Relaxed structures from a DFT study of P on C's site at the Si core of the basal 30° Shockley partial in SiC (P63mc)

They can include metastable forms and reference structures, such as a clean host or a free molecule. Learned potentials proposed many of the starting structures, and made any amorphous part.

The defect in the perfect supercell (C447PSi448, charge +1), relaxed in r2SCAN:
896
Lattice="18.6574 -20.1532 -1.5388 18.6574 20.1532 1.5388 0 0 12.3107" pbc="T T T"
C 17.751 -15.698 0.027
Si 15.969 -15.087 0.007
Si 21.342 -15.087 0.014
C 15.985 -13.211 0.002
C 21.329 -13.212 0.005
Si 14.206 -12.585 0.001
Si 19.548 -12.587 0.002
Si 24.881 -12.592 0.001
C 14.212 -10.695 0
C 19.546 -10.697 -0.001
C 24.878 -10.699 0
Si 10.659 -10.076 0
Si 15.99 -10.072 0
Si 21.325 -10.072 0.001
Si 26.655 -10.076 0
C 10.661 -8.188 0
C 15.992 -8.186 0
C 21.323 -8.186 0
C 26.654 -8.188 0
Si 7.109 -7.561 0
Si 12.437 -7.555 0
Si 17.769 -7.554 0
Si 23.101 -7.555 0
Si 28.43 -7.559 0
C 7.11 -5.665 0
C 12.438 -5.662 0
C 17.769 -5.661 0
C 23.1 -5.662 0
C 28.43 -5.664 0
Si 5.335 -5.046 0
Si 10.662 -5.039 0
Si 15.992 -5.037 0
Si 21.323 -5.037 0
Si 26.652 -5.039 0
Si 31.981 -5.045 0
C 5.334 -3.154 0
C 10.663 -3.151 0
C 26.652 -3.151 0
C 31.981 -3.154 0
C 15.993 -3.15 0
C 21.323 -3.15 0
Si 3.56 -2.533 0
Si 8.888 -2.521 0
Si 14.216 -2.519 0
Si 19.546 -2.519 0
Si 24.875 -2.519 0
Si 30.203 -2.522 0
C 35.503 -0.674 0
C 3.559 -0.631 0
C 8.887 -0.625 0
C 14.216 -0.625 0
C 19.546 -0.625 0
C 24.875 -0.625 0
C 30.204 -0.625 0
Si 5.342 -0.004 0
Si 10.666 -0.001 0
Si 15.993 -0.001 0
Si 21.322 -0.001 0
Si 26.649 -0.001 0
Si 31.977 -0.003 0
Si 17.647 -17.551 0.204
Si 20.443 -17.621 1.548
C 15.093 -15.736 1.543
C 20.434 -15.729 1.537
C 13.323 -13.223 1.54
C 18.659 -13.211 1.544
C 23.992 -13.223 1.54
Si 16.878 -12.584 1.542
Si 22.218 -12.584 1.544
C 11.548 -10.699 1.539
C 16.88 -10.695 1.54
C 22.213 -10.695 1.541
Si 13.324 -10.073 1.54
Si 18.657 -10.071 1.54
Si 23.991 -10.073 1.54
C 7.996 -8.19 1.539
C 13.326 -8.186 1.539
C 18.657 -8.185 1.539
C 23.989 -8.186 1.539
C 29.319 -8.19 1.539
Si 9.773 -7.558 1.539
Si 15.103 -7.554 1.539
Si 20.435 -7.553 1.539
Si 25.766 -7.556 1.539
C 9.774 -5.663 1.539
C 15.104 -5.662 1.539
C 20.434 -5.661 1.539
C 25.765 -5.662 1.539
C 31.094 -5.665 1.539
Si 7.998 -5.041 1.539
Si 13.327 -5.038 1.539
Si 18.657 -5.037 1.539
Si 23.988 -5.038 1.539
Si 29.317 -5.041 1.539
C 7.998 -3.152 1.539
C 13.328 -3.15 1.539
C 23.987 -3.15 1.539
C 29.317 -3.152 1.539
C 18.657 -3.15 1.539
Si 6.224 -2.523 1.539
Si 11.552 -2.52 1.539
Si 16.881 -2.519 1.539
Si 22.21 -2.519 1.539
Si 27.539 -2.52 1.539
Si 32.864 -2.527 1.541
C 6.223 -0.626 1.539
C 11.552 -0.625 1.539
C 16.881 -0.625 1.539
C 22.21 -0.625 1.539
C 27.539 -0.626 1.539
C 32.866 -0.628 1.541
Si 2.682 -0.014 1.541
Si 8.003 -0.002 1.539
Si 13.329 -0.001 1.539
Si 18.657 -0.001 1.539
Si 23.986 -0.001 1.539
Si 29.313 -0.002 1.539
Si 34.637 -0.013 1.55
C 8.004 1.888 1.54
C 13.329 1.887 1.539
C 18.657 1.887 1.539
C 23.985 1.887 1.539
C 29.312 1.887 1.539
Si 9.781 2.519 1.539
Si 15.106 2.518 1.539
Si 20.433 2.518 1.539
Si 25.76 2.518 1.539
Si 31.082 2.521 1.54
C 4.453 4.417 1.543
C 9.777 4.413 1.539
C 15.105 4.412 1.539
C 20.434 4.412 1.539
C 25.763 4.413 1.539
C 31.091 4.415 1.539
Si 8.003 5.039 1.54
Si 13.329 5.036 1.539
Si 18.657 5.035 1.539
Si 23.985 5.036 1.539
Si 29.312 5.039 1.539
C 7.998 6.927 1.539
C 13.328 6.925 1.539
C 18.657 6.924 1.539
C 23.987 6.925 1.539
C 29.316 6.927 1.539
Si 11.552 7.556 1.539
Si 16.881 7.554 1.539
Si 22.21 7.554 1.539
Si 27.538 7.558 1.539
C 16.88 9.449 1.539
C 22.211 9.449 1.539
C 11.55 9.451 1.539
C 27.541 9.452 1.539
Si 13.327 10.072 1.539
Si 18.657 10.069 1.539
Si 23.988 10.072 1.539
C 13.326 11.961 1.539
C 18.658 11.959 1.539
C 23.99 11.96 1.539
Si 15.102 12.588 1.539
Si 20.435 12.586 1.539
C 15.102 14.483 1.539
C 20.436 14.483 1.539
Si 18.657 15.098 1.539
C 18.657 16.998 1.539
Si 16.852 17.586 1.539
Si 18.657 19.863 1.539
C 18.659 -18.267 1.586
Si 18.662 -15.086 1.558
C 0.907 -0.674 1.568
C 2.715 1.886 1.566
C 34.6 1.887 1.564
Si 4.489 2.521 1.56
Si 17.764 -17.631 3.111
C 17.767 -15.735 3.083
Si 15.985 -15.108 3.081
Si 21.329 -15.108 3.081
C 15.991 -13.223 3.078
C 21.325 -13.222 3.079
Si 14.211 -12.591 3.079
Si 19.55 -12.582 3.082
Si 24.882 -12.592 3.079
C 14.214 -10.698 3.078
C 19.548 -10.693 3.079
C 24.878 -10.699 3.078
Si 10.659 -10.076 3.078
Si 15.99 -10.071 3.079
Si 21.325 -10.069 3.079
Si 26.656 -10.076 3.078
C 10.661 -8.188 3.078
C 15.992 -8.186 3.078
C 21.323 -8.184 3.078
C 26.654 -8.188 3.078
Si 7.108 -7.56 3.078
Si 12.437 -7.556 3.078
Si 17.768 -7.553 3.078
Si 23.101 -7.554 3.078
Si 28.43 -7.558 3.078
C 7.109 -5.665 3.078
C 12.439 -5.662 3.078
C 17.769 -5.661 3.078
C 23.1 -5.661 3.078
C 28.43 -5.664 3.078
Si 5.334 -5.045 3.078
Si 10.662 -5.039 3.078
Si 15.992 -5.037 3.078
Si 21.323 -5.037 3.078
Si 26.652 -5.039 3.078
Si 31.981 -5.045 3.079
C 5.335 -3.154 3.078
C 10.663 -3.151 3.078
C 26.652 -3.151 3.078
C 31.98 -3.153 3.08
C 15.993 -3.15 3.078
C 21.323 -3.15 3.078
Si 3.561 -2.528 3.081
Si 8.888 -2.521 3.078
Si 14.216 -2.519 3.078
Si 19.546 -2.519 3.078
Si 24.875 -2.519 3.078
Si 30.202 -2.523 3.079
C 3.561 -0.629 3.08
C 8.888 -0.626 3.078
C 14.216 -0.625 3.078
C 19.545 -0.625 3.078
C 24.874 -0.625 3.078
C 30.201 -0.627 3.079
C 35.536 -0.631 3.08
Si 5.342 -0.005 3.081
Si 10.666 -0.002 3.078
Si 15.993 -0.001 3.078
Si 21.322 -0.001 3.078
Si 26.649 -0.001 3.078
Si 31.973 -0.005 3.081
C 5.354 1.885 3.091
C 10.666 1.887 3.078
C 15.993 1.887 3.078
C 21.321 1.887 3.078
C 26.649 1.887 3.078
C 31.959 1.885 3.087
Si 7.127 2.52 3.084
Si 12.443 2.518 3.078
Si 17.77 2.517 3.078
Si 23.097 2.518 3.078
Si 28.422 2.519 3.078
Si 33.716 2.522 3.101
C 7.114 4.414 3.079
C 12.441 4.413 3.078
C 17.769 4.412 3.078
C 23.098 4.412 3.078
C 28.427 4.414 3.078
Si 5.342 5.043 3.082
Si 10.666 5.037 3.078
Si 15.993 5.035 3.078
Si 21.321 5.035 3.078
Si 26.649 5.037 3.078
Si 31.972 5.044 3.081
C 10.663 6.926 3.078
C 15.992 6.924 3.078
C 21.322 6.924 3.078
C 26.651 6.926 3.078
Si 8.888 7.558 3.078
Si 14.216 7.555 3.078
Si 19.545 7.553 3.078
Si 24.874 7.556 3.078
Si 30.201 7.561 3.079
C 14.215 9.45 3.078
C 19.546 9.449 3.078
C 24.876 9.45 3.078
C 8.885 9.452 3.078
Si 10.662 10.075 3.078
Si 15.992 10.07 3.078
Si 21.323 10.07 3.078
Si 26.652 10.075 3.078
C 15.991 11.96 3.078
C 21.324 11.96 3.078
Si 12.438 12.592 3.078
Si 17.768 12.586 3.078
Si 23.102 12.588 3.078
C 17.768 14.483 3.079
C 23.104 14.483 3.078
Si 15.987 15.097 3.082
Si 21.329 15.097 3.079
C 15.984 16.985 3.085
C 21.334 16.985 3.08
Si 19.56 17.586 3.101
C 18.663 -18.27 4.616
Si 20.44 -17.632 4.617
C 15.098 -15.738 4.617
C 20.435 -15.737 4.617
Si 18.66 -15.105 4.617
C 13.324 -13.225 4.617
C 18.659 -13.22 4.617
C 23.991 -13.225 4.617
Si 16.88 -12.589 4.617
Si 22.217 -12.589 4.617
C 11.549 -10.7 4.617
C 16.881 -10.697 4.617
C 22.213 -10.697 4.617
Si 13.324 -10.074 4.617
Si 18.657 -10.069 4.617
Si 23.991 -10.073 4.617
C 7.996 -8.19 4.617
C 13.326 -8.187 4.617
C 18.657 -8.184 4.617
C 23.989 -8.187 4.617
C 29.318 -8.19 4.617
Si 9.773 -7.558 4.617
Si 15.103 -7.554 4.617
Si 20.434 -7.553 4.617
Si 25.766 -7.556 4.617
C 9.774 -5.663 4.617
C 15.104 -5.661 4.617
C 20.434 -5.66 4.617
C 25.765 -5.663 4.617
C 31.094 -5.665 4.617
Si 7.998 -5.041 4.617
Si 13.327 -5.038 4.617
Si 18.657 -5.037 4.617
Si 23.988 -5.038 4.617
Si 29.316 -5.041 4.617
C 7.999 -3.152 4.617
C 13.328 -3.15 4.617
C 23.987 -3.15 4.617
C 29.316 -3.152 4.617
C 18.657 -3.15 4.617
Si 6.224 -2.523 4.618
Si 11.552 -2.52 4.617
Si 16.881 -2.519 4.617
Si 22.21 -2.519 4.617
Si 27.538 -2.52 4.617
Si 32.868 -2.524 4.617
C 0.89 -0.63 4.618
C 6.224 -0.628 4.618
C 11.552 -0.625 4.616
C 16.881 -0.625 4.617
C 22.21 -0.625 4.617
C 27.538 -0.626 4.617
C 32.869 -0.626 4.617
Si 2.67 -0.004 4.617
Si 8.003 -0.002 4.618
Si 13.33 -0.001 4.617
Si 18.657 -0.001 4.617
Si 23.985 -0.001 4.617
Si 29.311 -0.002 4.618
Si 34.642 -0.004 4.62
C 2.671 1.888 4.617
C 8.007 1.887 4.62
C 13.33 1.887 4.616
C 18.657 1.887 4.617
C 23.985 1.887 4.616
C 29.307 1.887 4.619
C 34.642 1.889 4.621
Si 4.453 2.52 4.62
Si 9.783 2.519 4.618
Si 15.106 2.518 4.617
Si 20.433 2.517 4.617
Si 25.759 2.518 4.616
Si 31.076 2.52 4.622
C 4.446 4.415 4.617
C 9.777 4.413 4.617
C 15.105 4.412 4.617
C 20.434 4.412 4.617
C 25.762 4.413 4.616
C 31.088 4.415 4.618
Si 8.003 5.039 4.618
Si 13.33 5.036 4.617
Si 18.657 5.035 4.617
Si 23.985 5.036 4.617
Si 29.31 5.04 4.618
C 7.999 6.927 4.617
C 13.328 6.925 4.617
C 18.657 6.924 4.617
C 23.987 6.925 4.617
C 29.316 6.927 4.617
Si 11.552 7.556 4.617
Si 16.881 7.554 4.617
Si 22.21 7.554 4.617
Si 27.538 7.558 4.617
C 16.881 9.449 4.617
C 22.211 9.449 4.617
C 11.55 9.451 4.617
C 27.541 9.452 4.617
Si 13.327 10.072 4.617
Si 18.657 10.07 4.617
Si 23.988 10.072 4.617
C 13.326 11.961 4.617
C 18.657 11.96 4.617
C 23.989 11.961 4.617
Si 15.102 12.588 4.618
Si 20.435 12.587 4.617
C 15.101 14.483 4.62
C 20.435 14.483 4.617
Si 18.655 15.096 4.621
C 18.654 16.985 4.625
Si 16.878 17.62 4.619
Si 18.652 20.139 4.628
Si 17.765 -17.631 6.123
C 17.767 -15.736 6.151
Si 15.986 -15.109 6.152
Si 21.329 -15.108 6.152
C 15.991 -13.223 6.155
C 21.325 -13.222 6.154
Si 14.211 -12.591 6.155
Si 19.55 -12.582 6.152
Si 24.882 -12.592 6.154
C 14.214 -10.699 6.156
C 19.548 -10.693 6.154
C 24.878 -10.699 6.155
Si 10.659 -10.076 6.155
Si 15.99 -10.071 6.155
Si 21.325 -10.069 6.154
Si 26.656 -10.076 6.155
C 10.661 -8.188 6.155
C 15.992 -8.186 6.155
C 21.323 -8.184 6.155
C 26.654 -8.188 6.155
Si 7.108 -7.56 6.155
Si 12.438 -7.556 6.155
Si 17.768 -7.553 6.156
Si 23.101 -7.554 6.155
Si 28.43 -7.558 6.155
C 7.108 -5.664 6.155
C 12.439 -5.662 6.155
C 17.769 -5.661 6.156
C 23.1 -5.661 6.155
C 28.429 -5.664 6.156
Si 5.333 -5.043 6.155
Si 10.663 -5.039 6.155
Si 15.992 -5.037 6.156
Si 21.323 -5.037 6.155
Si 26.652 -5.039 6.155
Si 31.981 -5.043 6.156
C 5.332 -3.153 6.155
C 10.664 -3.151 6.155
C 26.651 -3.151 6.155
C 31.982 -3.152 6.156
C 15.993 -3.15 6.155
C 21.323 -3.15 6.155
Si 3.558 -2.524 6.155
Si 8.889 -2.521 6.155
Si 14.216 -2.519 6.155
Si 19.546 -2.519 6.155
Si 24.874 -2.519 6.155
Si 30.203 -2.522 6.156
C 3.556 -0.626 6.155
C 8.889 -0.626 6.155
C 14.216 -0.625 6.155
C 19.545 -0.625 6.155
C 24.873 -0.625 6.155
C 30.203 -0.626 6.156
C 35.537 -0.627 6.156
Si 5.337 -0.003 6.155
Si 10.667 -0.002 6.155
Si 15.993 -0.001 6.155
Si 21.322 -0.001 6.155
Si 26.648 -0.002 6.156
Si 31.976 -0.002 6.156
C 5.337 1.887 6.155
C 10.669 1.887 6.155
C 15.993 1.887 6.155
C 21.321 1.887 6.155
C 26.646 1.887 6.155
C 31.974 1.888 6.156
Si 7.117 2.519 6.155
Si 12.444 2.518 6.155
Si 17.77 2.518 6.155
Si 23.097 2.518 6.155
Si 28.417 2.519 6.156
Si 33.747 2.521 6.156
C 7.111 4.414 6.155
C 12.441 4.413 6.155
C 17.769 4.412 6.155
C 23.098 4.412 6.155
C 28.425 4.414 6.156
Si 5.338 5.041 6.155
Si 10.667 5.038 6.155
Si 15.993 5.035 6.155
Si 21.321 5.035 6.155
Si 26.648 5.038 6.156
Si 31.976 5.041 6.156
C 10.664 6.926 6.155
C 15.992 6.924 6.155
C 21.322 6.924 6.155
C 26.651 6.926 6.156
Si 8.889 7.559 6.155
Si 14.216 7.554 6.155
Si 19.546 7.553 6.155
Si 24.874 7.556 6.155
Si 30.203 7.56 6.156
C 14.215 9.449 6.155
C 19.546 9.448 6.155
C 8.886 9.452 6.155
C 24.876 9.45 6.156
Si 10.663 10.075 6.155
Si 15.992 10.07 6.156
Si 21.323 10.071 6.156
Si 26.652 10.075 6.156
C 15.991 11.959 6.156
C 21.323 11.96 6.156
Si 12.437 12.592 6.156
Si 17.768 12.586 6.157
Si 23.101 12.591 6.155
C 17.766 14.482 6.158
C 23.101 14.487 6.155
Si 15.99 15.106 6.157
Si 21.324 15.107 6.156
C 15.99 16.998 6.157
C 21.324 16.998 6.156
Si 19.548 17.624 6.159
C 18.659 -18.267 7.648
Si 20.443 -17.621 7.685
C 15.093 -15.736 7.69
C 20.434 -15.729 7.696
Si 18.662 -15.086 7.676
C 13.323 -13.223 7.694
C 18.659 -13.211 7.689
C 23.992 -13.223 7.693
Si 16.878 -12.584 7.692
Si 22.218 -12.584 7.69
C 11.548 -10.7 7.694
C 16.88 -10.695 7.694
C 22.213 -10.695 7.693
Si 13.324 -10.073 7.694
Si 18.657 -10.071 7.694
Si 23.991 -10.073 7.694
C 7.996 -8.19 7.694
C 13.326 -8.186 7.694
C 18.658 -8.185 7.694
C 23.989 -8.186 7.694
C 29.318 -8.19 7.694
Si 9.773 -7.558 7.694
Si 15.103 -7.555 7.694
Si 20.435 -7.553 7.694
Si 25.766 -7.556 7.694
C 9.774 -5.663 7.694
C 15.104 -5.662 7.694
C 20.434 -5.661 7.694
C 25.765 -5.662 7.694
C 31.094 -5.665 7.694
Si 7.998 -5.041 7.694
Si 13.327 -5.038 7.694
Si 18.657 -5.037 7.694
Si 23.988 -5.038 7.694
Si 29.316 -5.041 7.694
C 7.999 -3.152 7.694
C 13.328 -3.15 7.694
C 23.987 -3.15 7.694
C 29.316 -3.152 7.694
C 18.657 -3.15 7.694
Si 6.224 -2.523 7.693
Si 11.552 -2.52 7.694
Si 16.881 -2.519 7.694
Si 22.21 -2.519 7.694
Si 27.538 -2.521 7.694
Si 32.868 -2.524 7.694
C 0.891 -0.63 7.693
C 6.224 -0.628 7.692
C 11.552 -0.625 7.694
C 16.881 -0.625 7.694
C 22.21 -0.625 7.694
C 27.538 -0.626 7.694
C 32.869 -0.626 7.694
Si 2.67 -0.004 7.693
Si 8.003 -0.002 7.693
Si 13.33 -0.001 7.694
Si 18.657 -0.001 7.694
Si 23.985 -0.001 7.694
Si 29.311 -0.002 7.694
Si 34.643 -0.004 7.691
C 2.671 1.888 7.694
C 8.007 1.887 7.691
C 13.33 1.887 7.695
C 18.657 1.887 7.694
C 23.985 1.887 7.695
C 29.307 1.887 7.692
C 34.643 1.889 7.691
Si 4.453 2.521 7.691
Si 9.783 2.519 7.692
Si 15.106 2.518 7.694
Si 20.433 2.517 7.694
Si 25.759 2.518 7.695
Si 31.076 2.52 7.689
C 4.446 4.415 7.694
C 9.777 4.413 7.694
C 15.105 4.412 7.694
C 20.434 4.412 7.694
C 25.762 4.413 7.695
C 31.088 4.415 7.693
Si 8.003 5.039 7.693
Si 13.33 5.036 7.694
Si 18.657 5.035 7.694
Si 23.985 5.036 7.694
Si 29.311 5.04 7.694
C 7.999 6.927 7.694
C 13.328 6.925 7.694
C 18.657 6.924 7.694
C 23.987 6.925 7.694
C 29.316 6.927 7.694
Si 11.552 7.556 7.694
Si 16.881 7.553 7.694
Si 22.21 7.554 7.694
Si 27.538 7.558 7.694
C 16.881 9.448 7.694
C 22.211 9.449 7.694
C 11.55 9.451 7.694
C 27.541 9.452 7.694
Si 13.327 10.073 7.694
Si 18.658 10.069 7.694
Si 23.988 10.073 7.694
C 13.326 11.962 7.694
C 18.658 11.959 7.694
C 23.988 11.962 7.694
Si 15.102 12.59 7.694
Si 20.434 12.589 7.694
C 15.101 14.486 7.694
C 20.434 14.486 7.694
Si 18.657 15.105 7.694
C 18.656 16.997 7.694
Si 16.879 17.628 7.694
Si 18.657 20.145 7.694
Si 17.647 -17.55 9.03
C 17.751 -15.698 9.207
Si 15.969 -15.087 9.227
Si 21.343 -15.087 9.219
C 15.985 -13.211 9.232
C 21.329 -13.212 9.229
Si 14.206 -12.585 9.233
Si 19.548 -12.587 9.232
Si 24.881 -12.592 9.232
C 14.212 -10.695 9.233
C 19.546 -10.697 9.234
C 24.878 -10.699 9.233
Si 10.659 -10.076 9.233
Si 15.99 -10.072 9.233
Si 21.325 -10.072 9.233
Si 26.655 -10.076 9.233
C 10.661 -8.188 9.233
C 15.992 -8.186 9.233
C 21.323 -8.186 9.233
C 26.654 -8.188 9.233
Si 7.108 -7.56 9.233
Si 12.437 -7.555 9.233
Si 17.769 -7.554 9.233
Si 23.101 -7.555 9.233
Si 28.43 -7.558 9.233
C 7.109 -5.665 9.233
C 12.439 -5.662 9.233
C 17.769 -5.661 9.233
C 23.1 -5.662 9.233
C 28.43 -5.664 9.233
Si 5.334 -5.045 9.232
Si 10.662 -5.039 9.233
Si 15.992 -5.037 9.233
Si 21.323 -5.037 9.233
Si 26.652 -5.039 9.233
Si 31.981 -5.045 9.232
C 5.335 -3.154 9.232
C 10.663 -3.151 9.233
C 26.652 -3.151 9.233
C 31.98 -3.153 9.231
C 15.993 -3.15 9.233
C 21.323 -3.15 9.233
Si 3.561 -2.528 9.229
Si 8.888 -2.521 9.233
Si 14.216 -2.519 9.233
Si 19.546 -2.519 9.233
Si 24.875 -2.519 9.233
Si 30.202 -2.522 9.232
C 3.561 -0.629 9.231
C 8.888 -0.626 9.233
C 14.216 -0.625 9.233
C 19.545 -0.625 9.233
C 24.874 -0.625 9.233
C 30.201 -0.627 9.232
C 35.536 -0.631 9.232
Si 5.342 -0.005 9.229
Si 10.666 -0.002 9.233
Si 15.993 -0.001 9.233
Si 21.322 -0.001 9.233
Si 26.649 -0.001 9.233
Si 31.973 -0.005 9.23
C 5.354 1.885 9.22
C 10.666 1.887 9.233
C 15.993 1.887 9.233
C 21.321 1.887 9.233
C 26.649 1.887 9.233
C 31.959 1.886 9.225
Si 7.127 2.52 9.227
Si 12.443 2.518 9.233
Si 17.77 2.517 9.233
Si 23.097 2.518 9.233
Si 28.422 2.519 9.233
Si 33.717 2.522 9.211
C 7.114 4.414 9.231
C 12.441 4.413 9.233
C 17.769 4.412 9.233
C 23.098 4.412 9.233
C 28.427 4.414 9.233
Si 5.342 5.043 9.228
Si 10.666 5.037 9.233
Si 15.993 5.035 9.233
Si 21.321 5.035 9.233
Si 26.649 5.037 9.233
Si 31.972 5.044 9.231
C 10.663 6.926 9.233
C 15.992 6.924 9.233
C 21.322 6.924 9.233
C 26.651 6.926 9.233
Si 8.888 7.558 9.233
Si 14.216 7.554 9.233
Si 19.546 7.553 9.233
Si 24.874 7.556 9.233
Si 30.202 7.561 9.233
C 14.215 9.449 9.233
C 19.546 9.448 9.233
C 8.885 9.452 9.233
C 24.876 9.45 9.233
Si 10.662 10.075 9.233
Si 15.992 10.07 9.233
Si 21.323 10.071 9.233
Si 26.652 10.075 9.233
C 15.991 11.959 9.232
C 21.323 11.96 9.232
Si 12.437 12.592 9.233
Si 17.768 12.586 9.232
Si 23.101 12.591 9.233
C 17.766 14.482 9.23
C 23.101 14.487 9.233
Si 15.99 15.106 9.232
Si 21.324 15.107 9.232
C 15.99 16.998 9.232
C 21.324 16.998 9.232
Si 19.548 17.624 9.229
C 0.907 -0.675 10.743
C 2.715 1.886 10.745
C 34.6 1.887 10.747
P 18.659 -18.292 10.772
Si 20.677 -17.551 10.772
C 15.102 -15.729 10.772
C 20.467 -15.699 10.772
Si 18.657 -15.116 10.772
C 13.323 -13.223 10.772
C 18.658 -13.231 10.772
C 23.991 -13.224 10.772
Si 16.877 -12.587 10.772
Si 22.218 -12.585 10.772
C 11.548 -10.699 10.772
C 16.881 -10.697 10.772
C 22.213 -10.696 10.772
Si 13.323 -10.071 10.772
Si 18.657 -10.07 10.772
Si 23.991 -10.073 10.772
C 7.996 -8.19 10.772
C 13.326 -8.185 10.772
C 18.657 -8.185 10.772
C 23.989 -8.187 10.772
C 29.318 -8.19 10.772
Si 9.773 -7.558 10.772
Si 15.103 -7.554 10.772
Si 20.435 -7.554 10.772
Si 25.766 -7.556 10.772
C 9.774 -5.663 10.772
C 15.104 -5.661 10.772
C 20.434 -5.661 10.772
C 25.765 -5.663 10.772
C 31.094 -5.665 10.772
Si 7.998 -5.041 10.772
Si 13.327 -5.038 10.772
Si 18.657 -5.037 10.772
Si 23.988 -5.038 10.772
Si 29.317 -5.041 10.772
C 7.998 -3.152 10.772
C 13.328 -3.15 10.772
C 23.987 -3.15 10.772
C 29.317 -3.152 10.772
C 18.657 -3.15 10.772
Si 6.224 -2.523 10.771
Si 11.552 -2.52 10.772
Si 16.881 -2.519 10.772
Si 22.21 -2.519 10.772
Si 27.539 -2.52 10.772
Si 32.864 -2.527 10.77
C 6.223 -0.626 10.771
C 11.552 -0.625 10.772
C 16.881 -0.625 10.772
C 22.21 -0.625 10.772
C 27.539 -0.625 10.772
C 32.866 -0.628 10.77
Si 2.683 -0.014 10.77
Si 8.003 -0.002 10.771
Si 13.329 -0.001 10.772
Si 18.657 -0.001 10.772
Si 23.986 -0.001 10.772
Si 29.313 -0.002 10.772
Si 34.637 -0.014 10.762
C 8.004 1.887 10.77
C 13.329 1.887 10.772
C 18.657 1.887 10.772
C 23.985 1.887 10.772
C 29.312 1.887 10.772
Si 4.489 2.521 10.751
Si 9.781 2.519 10.771
Si 15.106 2.518 10.772
Si 20.433 2.518 10.772
Si 25.76 2.518 10.772
Si 31.082 2.521 10.771
C 4.453 4.417 10.768
C 9.777 4.413 10.772
C 15.105 4.412 10.772
C 20.434 4.412 10.772
C 25.763 4.413 10.772
C 31.091 4.415 10.772
Si 8.003 5.039 10.771
Si 13.329 5.036 10.772
Si 18.657 5.035 10.772
Si 23.985 5.036 10.772
Si 29.312 5.039 10.772
C 7.998 6.927 10.772
C 13.328 6.925 10.772
C 18.657 6.924 10.772
C 23.987 6.925 10.772
C 29.316 6.927 10.772
Si 11.552 7.556 10.772
Si 16.881 7.554 10.772
Si 22.21 7.554 10.772
Si 27.538 7.558 10.772
C 16.881 9.449 10.772
C 22.211 9.449 10.772
C 11.55 9.45 10.772
C 27.541 9.452 10.772
Si 13.327 10.072 10.772
Si 18.657 10.07 10.772
Si 23.988 10.072 10.772
C 13.325 11.961 10.772
C 18.657 11.96 10.771
C 23.989 11.961 10.771
Si 15.102 12.588 10.77
Si 20.435 12.587 10.771
C 15.1 14.483 10.769
C 20.435 14.483 10.771
Si 18.655 15.096 10.767
C 18.654 16.984 10.763
Si 16.878 17.62 10.77
Si 18.653 20.139 10.761
C 5.344 1.889 12.311
C 10.666 1.887 12.311
C 15.993 1.887 12.311
C 21.322 1.887 12.311
C 26.649 1.887 12.311
C 31.977 1.889 12.311
Si 7.124 2.52 12.311
Si 12.443 2.518 12.311
Si 17.77 2.518 12.311
Si 23.097 2.518 12.311
Si 28.422 2.519 12.311
Si 33.742 2.533 12.311
C 7.114 4.414 12.311
C 12.441 4.413 12.311
C 17.769 4.412 12.311
C 23.098 4.412 12.311
C 28.427 4.413 12.311
Si 5.342 5.043 12.311
Si 10.666 5.037 12.311
Si 15.993 5.035 12.311
Si 21.322 5.035 12.311
Si 26.649 5.037 12.311
Si 31.973 5.044 12.311
C 10.663 6.926 12.311
C 15.992 6.924 12.311
C 21.322 6.924 12.311
C 26.652 6.926 12.311
Si 8.888 7.558 12.311
Si 14.216 7.555 12.311
Si 19.546 7.553 12.311
Si 24.874 7.555 12.311
Si 30.201 7.561 12.311
C 14.215 9.45 12.311
C 19.546 9.449 12.311
C 24.876 9.45 12.31
C 8.885 9.452 12.311
Si 10.662 10.075 12.311
Si 15.992 10.07 12.311
Si 21.323 10.07 12.311
Si 26.652 10.075 12.311
C 15.991 11.96 12.31
C 21.324 11.96 12.31
Si 12.438 12.592 12.311
Si 17.768 12.586 12.31
Si 23.102 12.588 12.311
C 17.768 14.483 12.31
C 23.104 14.483 12.31
Si 15.987 15.097 12.307
Si 21.329 15.097 12.309
C 15.984 16.985 12.303
C 21.334 16.985 12.308
Si 19.561 17.585 12.287
